Calculated properties

When the gas-phase dissociative electron attachment e⁻ + BCl2(NHtBu) → BCl2⁻ + NHtBu is calculated with CCSD(T)//ωB97X-D3(BJ) (remark: not checked against measurements), the thermochemical threshold energy at 0 K is 4.14 eV.

We ran RPBE//r2SCAN+rVV10 on the removal of one surface atom as GeCl2(g) on H-passivated Ge(110) (one H per top Ge atom) in which 6.6 H/nm² have been swapped for Cl (1.36 nm² surface cell) (remark: not checked against measurements; an upper bound) and found that its removal energy (at the easiest site found, with any ligands taken from the surface) is 0.49 eV.

We ran harmonic transition-state theory on RPBE//rev-vdW-DF2 on the reaction NH3* → NH2* + H* on Mo(321) precovered with 1.2 C6H6 per nm² (1.67 nm² cell) (remark: any barrier to entering the layer is left out) and found that its log10 of the reaction probability per collision from the gas (300 °C, if the layer doesn't block it) is -2.9.

When Ga on P's site in zinc-blende InP (space group F-43m) (charge -1, spin 1/2, about C1 symmetry, nucleus: In with 3 P at 2.55 to 2.58 Å and 1 Ga at 2.68 Å, 2.68 Å from the atom with the most spin) is calculated with PBEsol on HSE06 geometries, the net spin on the atom (in its Voronoi cell) is 0.169 electrons.

When Co(tmeda)Cl₂ + Cl → Co(CH₃N(CH₂)CH₂CH₂N(CH₃)CH₃)Cl₂ + HCl (gas-phase abstraction) (tmeda: tetramethylethylenediamine) is calculated with ωB97X-D3(BJ), the C-H distance (reacting bond in the first reactant) is 1.10 Å, the C-H Mayer bond order (reacting bond in the first reactant) is 0.95, the Hirshfeld charge on the Co in the first reactant is 0.26 e and the Hirshfeld charge on the C at the reaction site in the first reactant is -0.06 e.

We ran PW6B95-D3(BJ)//ωB97X-D3(BJ) on the pre-reaction adduct of Hf(N(CH₃)₂)4 and CH₃OH on the gas-phase protolysis path yielding Hf(N(CH₃)₂)3(CH₃O) + HN(CH₃)₂ (2S+1 = 1) (remark: not checked against measurements) and found that its enthalpy at 298 K relative to the separated reactants is -42.3 kJ/mol.

We ran r2SCAN+rVV10 on a short-circuited bottom SrRuO₃(001) (SrO-terminated) / tetragonal P4mm BaTiO₃(001) / top SrMoO₃(001) (SrO-terminated) capacitor (17 cation planes thick, ending in TiO2, cubic perovskite SrRuO3 and cubic perovskite SrMoO3 strained to fit the film, abrupt single-domain model) (remark: not checked against measurements) and found that its lower principal strain of the bottom electrode to fit the film (positive if tensile) is 1.2 %, its higher principal strain of the bottom electrode to fit the film (positive if tensile) is 1.2 %, its lower principal strain of the top electrode to fit the film (positive if tensile) is -0.4 % and its higher principal strain of the top electrode to fit the film (positive if tensile) is -0.4 %.

When a Ta-on-Hf substitution in hafnium dioxide (HfO₂) (space group Pca2₁) (charge -1, spin 1, about C1 symmetry, nucleus: O with 2 Hf at 2.08 Å and 1 Ta at 2.12 Å, 2.12 Å from the atom with the most spin) is calculated with HSE (remark: the electron may be partly the host's own), the net p spin on the atom (in its PAW sphere) is 0.001 electrons.

We ran HSE06 at r2SCAN's lattice on Cl on C's site next to P on Si's site in 4H-SiC (space group P63mc) (4H polytype, charge 0, Cs symmetry, local vibrational mode: the 2nd highest of 3, mostly of atoms other than the defect's P, in a phonon gap) (remark: its lab check passed, but had no case like this) and found that its harmonic wavenumber is 676 cm-1.

We ran optB88-vdW//rev-vdW-DF2 on Si₃H₈* dissociating into SiH₃SiHSiH₃* and H* on Ru/Si-terminated RuSi (CsCl type) (110) precovered with 3.1 PF₃ per square nanometre (surface cell area 0.97 nm²) (remark: not checked against measurements; an adsorbate has partly split; it may split as it lands; an adsorbed state may be short-lived) and found that its reaction energy (each species adsorbed separately) is -0.10 eV.

When O vacancy in the vicinity of the a-Al₂O₃/a-ZrO₂ interface (site in the amorphous ZrO₂ film, 3.2 Å off interface 1, CN = 3 (Zr)) is calculated with HISS (remark: one site in one model; a lower structure may be missing; the same calculation in HSE06 missed its lab check), the effective correlation energy U (charge +1) is -0.07 eV.

We ran PBEsol on HSE06 geometries on the complex formed by an Al-site vacancy and a Ge-on-Al substitution in aluminium nitride (AlN) (q = -1, S = 1/2, approximate Cs symmetry) and found that its net spin on all the Al atoms is 0.02 electrons, its net spin on all the Ge atoms is 0.00 electrons and its net spin on all the N atoms is 0.98 electrons.

When the etch step *TaOCl2 + *Cl → TaOCl3(g) (the Ta is an adatom, and takes Cl from the terrace) on Ta(110) with a terrace Cl coverage of 4.9 nm⁻² (1.23 nm² surface cell) is calculated with r2SCAN+rVV10, the Bader charge of the reacting Cl atom at the transition state is -0.69 e.

When a free-standing (010) slab of nonpolar orthorhombic (Pbcn) ZrO₂ with 8 cation layers (bare slab, Miller indices for a 5.0 × 5.6 × 5.2 Å cell) is calculated with one-shot HSE06 on r2SCAN+rVV10 orbitals and geometries (remark: not checked against measurements; the Pbcn crystal isn't quite a minimum; it may have no barrier to the lower form; only metastable; the k-mesh can miss a band edge), the ionisation energy (mean of both faces) is 5.31 eV, the electron affinity (mean of both faces) is 1.21 eV and the calculated band gap (counting any surface states) is 4.09 eV.

We ran a mean-field microkinetic model on rev-vdW-DF2 (worse than guessing on published processes) on thermal atomic layer deposition of MoSi₂ from MoCl₄ followed by Si₂Cl₆ and then H₂ on the Mo/Si-terminated (110) surface of tetragonal MoSi₂ (doses: 10 Pa for 2 s then 100 Pa for 10 s then 100 Pa for 10 s, with 5 s purges) (remark: this model missed its lab check; some by-products' volatility is assumed; self-limited growth) and found that its net Mo growth per cycle (200 °C) is 4.2 atoms/nm² and its net Si growth per cycle (200 °C) is 8.4 atoms/nm².

We ran harmonic transition-state theory on optB88-vdW//rev-vdW-DF2 on the reaction Al(CH2CHCH2)Cl2* → AlCl2* + CH2CHCH2* on Al-terminated Ni2Al3(10-11) (remark: the same calculation in rev-vdW-DF2 missed its lab check on barriers) and found that its log10 of the forward rate constant in s⁻¹ (200 °C) is 8.1, its log10 of the forward rate constant in s⁻¹ (300 °C) is 8.9, its log10 of the forward rate constant in s⁻¹ (400 °C) is 9.5, its log10 of the backward rate constant in s⁻¹ (300 °C, per site at unit coverages) is 6.0 and its log10 of the reaction probability per collision from the gas (300 °C) is 0.0.

We ran transition-state theory with Eckart tunneling on CCSD(T)//ωB97X-D3(BJ) on the gas-phase protolysis SiH(CH3)2(OH) + H2O → SiH(CH3)(OH)2 + CH4 (remark: the same calculation in ωB97M-V missed its lab check on rates) and found that its log10 of the rate constant in cm³ molecule⁻¹ s⁻¹ (100 °C, high-pressure limit) is -38.4, its log10 of the rate constant in cm³ molecule⁻¹ s⁻¹ (200 °C, high-pressure limit) is -33.5, its log10 of the rate constant in cm³ molecule⁻¹ s⁻¹ (300 °C, high-pressure limit) is -30.2 and its log10 of the rate constant in cm³ molecule⁻¹ s⁻¹ (400 °C, high-pressure limit) is -27.9.

When a Zn atom (bonded to 4 O; 2.51 Å from the defect) at interstitial H (charge -1; as a hydroxyl; nearest metals Ga at 2.4 Å, Zn at 2.5 Å, Zn at 2.6 Å, Zn at 2.6 Å and Ga at 2.7 Å) in amorphous Ga-Zn oxide (Ga:Zn = 2:1) is calculated with HSE06 on r2SCAN geometries (remark: such values missed their lab check; a learned potential made the glass; metals trap two of the electrons; includes a lasting rearrangement of the glass), the quadrupole coupling C_Q of ⁶⁷Zn is 23.8 MHz.

When the reaction C(CH3)3* → H* + CH2C(CH3)2(g) (β-hydride elimination; the group's β H atom goes to a surface Sb atom that is bonded to its site) at two bonded surface atoms (Ga-C(CH3)3 and bare Sb) on otherwise clean (110)-oriented GaSb surface (1.58 nm² surface cell) is calculated with RPBE//r2SCAN+rVV10 (remark: not checked against measurements; a lower path may exist), the activation barrier (from the start of the path) is 1.90 eV and the reverse barrier (from the adsorbed products) is 0.64 eV.

When an O atom (bonded to 3 Al of the surface) of reacted W(CO)6 (split into C6O5W (on Al) and O (on Al)) on pristine aluminum (111) substrate (surface coverage 0.91 nm⁻²) is calculated with r2SCAN on r2SCAN+rVV10 geometries (remark: other products may be lower), the Bader charge of O (ground state) is -1.75 e, the Bader charge of O (with the core hole, counting its charge) is -1.06 e and the adsorbate's gain of Bader electrons with the core hole (which overstates the charge transfer) is 0.37.

We ran r²SCAN on O on As's site next to a vacancy of Al in zinc-blende AlAs (space group F-43m) (in its lowest form at each charge) (remark: the spin is unsure; not checked against measurements) and found that its relaxation volume (charge 0) is -30.4 Å³, its slope of the formation energy with tensile biaxial strain in the (001) plane (charge 0) is 151 meV/%, its slope of the formation energy with tensile strain under uniaxial stress along [110] (charge 0, minimum over orientations) is 17 meV/% and its slope of the formation energy with tensile strain under uniaxial stress along [110] (charge 0, maximum over orientations) is 132 meV/%.

When an In atom (with a share of the trapped electrons; neighbours O at 2.18, 2.19 and 2.29 Å; H at 1.86 Å; nearest metal Ga at 2.76 Å; 1.4 Å from the defect) at an O vacancy with one H 2.5 Å away (charge -1; as H on metal; the missing O was bonded to 2 In and 1 Ga; the metals nearest to the vacant site are In at 1.4 Å, Ga at 1.6 Å, In at 2.2 Å, In at 3.2 Å and In at 3.5 Å) in amorphous In-Ga-Zn oxide (In:Ga:Zn = 10:1:1) is calculated with LAK on r2SCAN geometries (remark: such values missed their lab check, which had only other elements; a learned potential made the glass; metals trap two of the electrons, and in HSE06 such forms are almost never as stable as charge +1), the quadrupole coupling C_Q of ¹¹⁵In is 199 MHz and the field-gradient asymmetry η is 0.35.

When a single Al adatom on monolayer h-BN under 3% of biaxial tension is calculated with GGA-PBEsol (remark: the same calculation in r2SCAN+rVV10 missed its lab check on barriers), the hopping diffusion barrier in the easiest direction is 0.075 eV.

When the reaction O-GeMe3* + H → O-GeMe2* + CH4 (ligand's removal by a hydrogen atom; following O-H* + GeMe4 → O-GeMe3* + CH4; the grafted Ge is bonded to one O of the surface) on α-cristobalite SiO₂(101) surface with 4.9 single silanol groups/nm² (1.63 nm² supercell) is calculated with transition-state theory on HSE06-D3(BJ)//r2SCAN+rVV10 with a CCSD(T) cluster correction (remark: not checked against measurements), the log10 of the rate of crossing the barrier in s⁻¹ (from the gas at 1 Torr, per free site, 100 °C) is -7.7, the log10 of the rate of crossing the barrier in s⁻¹ (from the gas at 1 Torr, per free site, 200 °C) is -5.0, the log10 of the rate of crossing the barrier in s⁻¹ (from the gas at 1 Torr, per free site, 300 °C) is -3.3 and the log10 of the rate of crossing the barrier in s⁻¹ (from the gas at 1 Torr, per free site, 400 °C) is -2.1.